r2SCAN predicts that an O atom (neighbours Ga at 1.84 Å (which has 4 O), In at 2.11 Å (5 O), In at 2.17 Å (5 O); 2.37 Å from the defect) at an O vacancy holding one H (charge +1; as H on metal; the missing O was bonded to 1 In, 1 Ga and 2 Zn; nearest metals Zn at 1.8 Å, Zn at 1.9 Å, In at 2.2 Å, Ga at 2.3 Å and Zn at 3.4 Å) in amorphous indium gallium zinc oxide with an atomic ratio of In:Ga:Zn = 2:1:3 (remark: such values missed their lab check; a learned potential made the glass; the sign means little, as η is near 1) has a ¹⁷O NMR quadrupolar coupling parameter C_Q of 2.70 MHz and a η_Q of 0.90.
BEEF-vdW on rescaled rev-vdW-DF2 geometries predicts that one niobium atom incorporated on the ruthenium sublattice of RuAl at 2.1 Å below the Al/Ru-terminated (110) face (remark: the same calculation in rev-vdW-DF2 missed its lab check on pure metals) has an E_sub (Nb replacing Ru, solid Nb and Ru as references) of -0.29 eV and an energy change on moving the impurity to this site from an equivalent site 4.2 Å below the surface of -0.85 eV.
rev-vdW-DF2 predicts that an antiparallel CdI2-type ZnBr2 bilayer along the AbC AcB → AbC BaC sliding path (atomic planes listed from the bottom, A/B/C for anions and a/b/c for cations) (remark: not checked against measurements; sensitive to the choice of valence shells) has a binding energy between the layers of 13.47 meV/Å^2, an interlayer sliding barrier of 11.23 meV per unit cell, a sliding barrier per area ΔE/A of 0.925 meV/Å^2 and a maximum interfacial shear stress between the sliding layers of 214 MPa.
PBEsol gives the [1-12] step on the (110) surface of iridium in Fm-3m (unreconstructed monolayer-high step modeled by a (13 11 -1) vicinal slab with 13.3 Å terraces, at the Ir site having 6 neighbors within a radius of 3.25 Å) an atomic shift from the bulk-truncated position perpendicular to the vicinal plane (positive toward the vacuum) of -0.20 Å, an average bond length change relative to bulk of -3.9 % and an occupied d-band center relative to the Fermi level of -2.84 eV.